Ba<sub>2</sub>LuO<sub>5</sub> (space group P2, #3) by DFT-r2SCAN => ΔH<sub>f</sub> -2.7 eV atom⁻¹
Sr<sub>2</sub>Zr<sub>2</sub>N<sub>2</sub>S<sub>3</sub> (space group C2/m, #12) by DFT-r2SCAN => ΔH<sub>f</sub> -2.0 eV atom⁻¹